BiIrS (space group P2₁/c, #14) by r²SCAN → magnitude of e²qQ/h at the S site 4.79 MHz, maximum sulfur nuclear quadrupole resonance (NQR) frequency 2.45 MHz
CaMg₂Zn₃ (space group P6₃/mmc, #194) by r²SCAN → magnitude of e²qQ/h at the Mg site 3.29 MHz, maximum magnesium nuclear quadrupole resonance (NQR) frequency 0.987 MHz
Au₆CuSiSr₂ (space group R3̄m, #166) by r²SCAN → magnitude of e²qQ/h at the Cu site 18.6 MHz, maximum copper nuclear quadrupole resonance (NQR) frequency 9.32 MHz, electric field gradient V_zz at Si 2.35 ×10²¹ V/m², Si-site field-gradient asymmetry parameter 0.02
BiO₂Zr₂ (space group I4/mmm, #139) by r²SCAN → magnitude of e²qQ/h at the Zr site 6.27 MHz, maximum zirconium nuclear quadrupole resonance (NQR) frequency 1.88 MHz, electric field gradient V_zz at O 1.44 ×10²¹ V/m², O-site field-gradient asymmetry parameter 0.00, magnitude of e²qQ/h at the O site 0.894 MHz, maximum oxygen nuclear quadrupole resonance (NQR) frequency 0.268 MHz